Computed values

Task: estimate the HSE06-D3(BJ)//r2SCAN+rVV10 result for the reaction Ge-H* + InMe3 → Ge-InMe2* + CH4 (ligand exchange on a hydrogen-ended surface) on Ge(111) terminated by one H atom per outermost Ge atom (1.25 nm² cell) (remark: not checked against measurements).
Answer: energy barrier measured from the adsorbed state 0.96 eV, ETS relative to separated reactants 0.38 eV, reverse reaction barrier relative to the adsorbed product state 2.16 eV and overall kinetic barrier for reaction and desorption (largest cumulative climb between any state and a later one) 0.96 eV

Task: estimate the r2SCAN ΔSCF on r2SCAN+rVV10 geometries result for a C atom (bonded to O and 2 C, and to Co of the surface) of intact adsorbed acetone on Co(0001) (clean surface) (coverage 1.19 per nm²).
Answer: BE(C 1s) relative to the Fermi edge with single-line experimental calibration 284.95 eV

Q: What does PBEsol give for B1-phase ZnO with Ge occupying 4.17% of the cation sites and 4.17% of the cation sites vacant for charge compensation (stress-free, one quasi-random Zn44Ge2O48 cell) (remark: not checked against measurements)?
A: The a is 4.261 Å.

Task: estimate the r2SCAN+rVV10 with PBEsol's Born charges and ε∞ result for anatase TiO2 co-doped with 1 Dy and 1 Ta on Ti sites per 16 formula units (lowest arrangement found, stress-free, space group P1, the ideal anatase cell's axes a ≤ b, single domain at 0 K and fixed strain) (remark: this method missed its lab check; seems to include a switch that may be irreversible; the cell is polar, so this may be a frozen ferroelectric's response).
Answer: relative permittivity εr in the b direction from the D–E chord between ±1 MV/cm 79.6, induced polarisation along the b axis at 1 MV/cm, in the stiffer sense 4.87 μC/cm², stored energy density ∫E dP from 0 to 1 MV/cm along b, on the stiffer side of the P–E curve 2.39 J/cm³, induced polarisation along the b axis at 1 MV/cm (softer polarity) 9.06 μC/cm² and stored energy density U under an electric field of 1 MV/cm in the more polarizable sense along b 2.77 J/cm³

Task: estimate the ωB97X-D3(BJ) result for the transition state of the gas-phase protolysis SiF3NH2 + NH3 → SiF2(NH2)2 + HF (singlet path).
Answer: unsigned imaginary frequency νi 716 cm^-1 and sum of Hirshfeld charges on the atoms of the first reactant -0.23 e

Q: What does LAK on r2SCAN geometries give for an In atom (bonded to 5 O; 3.71 Å from the defect) at an O vacancy (charge +2; the missing O was bonded to 1 In and 3 Zn; nearest metals In at 1.9 Å, Zn at 2.2 Å, Zn at 2.6 Å, Zn at 3.0 Å and Zn at 3.3 Å) in amorphous InZnO_x (In/Zn = 1/1) (remark: such values missed their lab check, which had only other elements; a learned potential made the glass; includes a lasting rearrangement of the glass)?
A: The C_Q(¹¹⁵In) is 141 MHz.

Q: What does r2SCAN give for Bi migration by the vacancy mechanism in CuAl2 in I4/mcm (on Al's site, paired with a vacancy of Al)?
A: The magnetic moment of Bi at the transition state is 0 Bohr magnetons, the relaxation volume ΔV_rel at the transition state is 15.5 Å3, the minimum Bi-Cu distance at the transition state is 2.71 Å and the minimum Bi-Al distance at the transition state is 2.82 Å.

Q: What does HSE06-D3(BJ)//r2SCAN+rVV10 give for the reaction Al(OiPr)* + F* + iPrOH(g) → Al(OiPr)2* + HF(g) at a top Al atom (originally bonded to 3 O and 3 F) on fluorinated α-Al2O3(0001), with 15.3 F per nm² (1.37 nm² cell) (remark: not checked against measurements; a state may be metastable)?
A: The energy change on ligand uptake is 0.87 eV.